DFT results

* HfSn2GeAs4 (Cm, monoclinic): GGA-PBEsol energy of formation 0.04 eV/atom
* VYSe4 (P-6m2, hexagonal): optB88-vdW (remark: doubtful: it includes the strain energy of another functional's geometry) energy of formation -0.89 eV/atom
* CoNd2SmSi2 (Pnma, orthorhombic): GGA-PBE energy of formation -0.60 eV/atom
* BaAl2HfO6 (Imm2): GGA-PBEsol (remark: doubtful: it includes the strain energy of another functional's geometry) energy of formation -3.08 eV/atom
* MoSi2C3 (P3m1): GGA-PBEsol energy of formation 0.04 eV/atom
* MoTiC (P3m1, trigonal): GGA-PBEsol energy of formation -0.52 eV/atom
* In4NP2Sb (P-4m2, tetragonal): PET-OMat-S (machine-learned potential) energy of formation 0.01 eV/atom
* In2Cd3O6 (R3m, rhombohedral): GGA-PBEsol energy of formation -1.28 eV/atom
* ordered Hg0.5Zn0.5Se (P-4m2, tetragonal): rev-vdW-DF2 energy of formation -0.39 eV/atom
* Ta2S5 (Pmm2): GGA-PBEsol (remark: doubtful: it includes the strain energy of another functional's geometry) energy of formation -0.66 eV/atom
* RhRu (R-3m, rhombohedral): GGA-PBE energy of formation 0.05 eV/atom
* MoTa3Se8, two-dimensional crystal: MACE-MPA-0 (machine-learned potential) energy of formation -0.75 eV/atom
* bixbyite Al2O3 (Ia-3): r2SCAN+rVV10 (remark: doubtful: it includes the strain energy of another functional's geometry) energy of formation -3.38 eV/atom; vs observed: Al2O3 (corundum, R-3c): formation enthalpy = -1675.7 kJ/mol, or -3.4735 eV/atom (single crystal, 298.15 K, combustion calorimetry)
* Ti2PbCaO6 (P4/mmm, tetragonal): GGA-PBE (remark: doubtful: it includes the strain energy of another functional's geometry) energy of formation -2.67 eV/atom
* Co3Ru4 (R-3m, rhombohedral): PET-OMat-S (machine-learned potential) energy of formation 0.19 eV/atom
* Sn2SrCaO6 (P4/mmm, tetragonal): GGA-PBE energy of formation -2.12 eV/atom
* Cu5IrWTi3 (Amm2, orthorhombic): r²SCAN energy of formation -0.09 eV/atom
* Pd2LaGe2 (I4/mmm, tetragonal): GGA-PBEsol energy of formation -0.89 eV/atom
* Co4Ti5Sb4 (R3m, rhombohedral): GGA-PBE energy of formation -0.46 eV/atom
* cubic MnCsF3 (Pm-3m, cubic): LDA (remark: not the ground state; doubtful: it includes the strain energy of another functional's geometry) energy of formation -2.70 eV/atom
* Sn2ZnMgO6 (R3, rhombohedral): PBE+D3(BJ) energy of formation -1.72 eV/atom
* AgFe5F12 (Cmmm, orthorhombic): PBE+U energy of formation -2.42 eV/atom
* TaZr3Hf2N6 (P3m1, trigonal): GGA-PBE energy of formation -1.60 eV/atom
* HfN (P63/mmc, hexagonal), optimized from the NiAs prototype: LDA (remark: doubtful: it includes the strain energy of another functional's geometry) energy of formation -1.87 eV/atom; vs observed: HfN (B1, Fm-3m): formation enthalpy = -88.2 kcal/mol (298 K)
* Mg3AlGaO6 (R3m): GGA-PBE energy of formation -2.46 eV/atom
* VWO4 (Cmmm, orthorhombic): GGA-PBEsol energy of formation -2.25 eV/atom
* Ti3Co3GeSi2 (P-6): GGA-PBE (remark: doubtful: it includes the strain energy of another functional's geometry) energy of formation -0.69 eV/atom
* V2Se2Te (R3m, rhombohedral): vdW-DF2 (remark: doubtful: it includes the strain energy of another functional's geometry) energy of formation -0.41 eV/atom
* 1T-ZrSe2: PET-OMat-S (machine-learned potential) (remark: doubtful: it includes the strain energy of another functional's geometry) energy of formation -1.35 eV/atom
* IrPdGe2 (P21): PET-OMat-S (machine-learned potential) energy of formation -0.25 eV/atom
* PbZnS2 (R-3m, rhombohedral): PET-OMat-S (machine-learned potential) energy of formation -0.47 eV/atom
* GeBiSb3Te7 (P3m1, trigonal): LDA energy of formation -0.13 eV/atom